We ran r²SCAN on the 10 non-hydroxyl O atoms (those within 4 Å of the defect) at interstitial H (charge -1; as a hydroxyl; nearest metals In at 2.4 Å, In at 2.5 Å, In at 2.7 Å, In at 2.9 Å and Ga at 3.2 Å) in amorphous In-Ga-Zn oxide (In:Ga:Zn = 10:1:1) (remark: not checked against measurements; a learned potential made the glass; it may ionize in a larger cell; metals trap two of the electrons, and in HSE06 such forms are almost never as stable as charge +1; includes a lasting rearrangement of the glass; without the cell's charged background, about 0.2 eV higher per unit of positive charge) and found that its mean initial-state O 1s binding-energy shift (relative to the same atoms without the defect) is -0.06 eV.

When the 17 O atoms (those within 4 Å of the defect) at an O vacancy holding two H (charge 0; as two H on metals; the missing O was bonded to 3 In; nearest metals In at 2.2 Å, In at 2.3 Å, In at 2.4 Å, In at 3.2 Å and In at 3.2 Å) in In₂O₃ in the amorphous phase is calculated with r²SCAN (remark: not checked against measurements; a learned potential made the glass), the mean initial-state O 1s binding-energy shift (relative to the same atoms without the defect) is 0.00 eV.

We ran r²SCAN on the 12 non-hydroxyl O atoms (those within 4 Å of the defect) at interstitial H (charge -1; as a hydroxyl; nearest metals Ga at 2.4 Å, Zn at 2.4 Å, In at 2.7 Å, Ga at 3.0 Å and Ga at 3.0 Å) in amorphous oxide with a metal composition of In:Ga:Zn = 1:3:2 (remark: not checked against measurements; a learned potential made the glass; metals trap two of the electrons, and in HSE06 such forms are almost never as stable as charge +1; without the cell's charged background, about 0.2 eV higher per unit of positive charge) and found that its mean initial-state O 1s binding-energy shift (relative to the same atoms without the defect) is -0.12 eV.

We ran r²SCAN on the 13 O atoms (those within 4 Å of the defect) at interstitial H (charge -1; as H on metal; nearest metals In at 1.9 Å, In at 1.9 Å, In at 2.8 Å, Ga at 3.0 Å and Ga at 3.1 Å) in amorphous oxide with a metal composition of In:Ga:Zn = 2:3:1 (remark: not checked against measurements; a learned potential made the glass; usually not the lowest form at this charge; includes a lasting rearrangement of the glass; without the cell's charged background, about 0.2 eV higher per unit of positive charge) and found that its mean initial-state O 1s binding-energy shift (relative to the same atoms without the defect) is -0.17 eV.